Relaxed structures from a DFT study of a free-standing 0.77 nm thick (010) film of RhSi (Pnma); 5 atomic layers

They can include metastable forms, forms that only their symmetry keeps from distorting, and reference structures, such as a clean host or a free molecule. Many lattices were held, and may come from another functional.

A film (10 Rh and 10 Si atoms), relaxed in PBEsol:
20
Lattice="5.5466 0 0 0 6.3818 0 0 0 21.2" pbc="T T F"
Si 3.81 0.23 7.632
Si 1.037 2.961 7.632
Rh 2.831 4.504 7.72
Rh 0.058 5.069 7.72
Rh 5.493 1.313 9.031
Rh 2.72 1.878 9.031
Si 4.491 3.535 9.051
Si 1.717 6.038 9.051
Si 3.795 0.353 10.6
Si 1.022 2.838 10.6
Rh 2.811 4.463 10.6
Rh 0.038 5.11 10.6
Si 4.491 3.535 12.149
Si 1.717 6.038 12.149
Rh 5.493 1.313 12.169
Rh 2.72 1.878 12.169
Rh 2.831 4.504 13.48
Rh 0.058 5.069 13.48
Si 3.81 0.23 13.568
Si 1.037 2.961 13.568

A film (10 Rh and 10 Si atoms), relaxed in r2SCAN:
20
Lattice="5.5466 0 0 0 6.3818 0 0 0 21.2" pbc="T T F"
Si 3.805 0.233 7.607
Si 1.032 2.958 7.607
Rh 2.833 4.504 7.684
Rh 0.06 5.069 7.684
Rh 5.496 1.319 9.002
Rh 2.723 1.872 9.002
Si 4.496 3.544 9.032
Si 1.723 6.028 9.032
Si 3.786 0.36 10.6
Si 1.013 2.83 10.6
Rh 2.809 4.463 10.6
Rh 0.036 5.11 10.6
Rh 5.496 1.319 12.198
Rh 2.723 1.872 12.198
Si 4.496 3.544 12.168
Si 1.723 6.028 12.168
Rh 2.833 4.504 13.516
Rh 0.06 5.069 13.516
Si 3.805 0.233 13.593
Si 1.032 2.958 13.593

A film (10 Rh and 10 Si atoms, net moment 1.2 μB), relaxed in r2SCAN:
20
Lattice="5.5466 0 0 0 6.3818 0 0 0 21.2" pbc="T T F"
Si 3.803 0.236 7.611
Si 1.029 2.954 7.611
Rh 2.834 4.506 7.68
Rh 0.06 5.067 7.68
Rh 5.502 1.314 9.001
Rh 2.728 1.877 9.001
Si 4.498 3.545 9.035
Si 1.724 6.028 9.035
Si 3.784 0.363 10.6
Si 1.01 2.828 10.6
Rh 2.802 4.463 10.6
Rh 0.028 5.11 10.6
Rh 5.502 1.314 12.199
Rh 2.728 1.877 12.199
Si 4.498 3.545 12.165
Si 1.724 6.028 12.165
Rh 2.834 4.506 13.52
Rh 0.06 5.067 13.52
Si 3.803 0.236 13.589
Si 1.029 2.954 13.589
